Computed values

Task: estimate the DFT-LDA result for Sr2IrNiO6 [I4/m] (remark: doubtful: it includes the strain energy of another functional's geometry).
Answer: E_f -1.92 eV per atom

Q: What does rev-vdW-DF2 give for GePb3C3Sn [P3m1] (remark: doubtful: it includes the strain energy of another functional's geometry)?
A: The E_f is 1.17 eV per atom.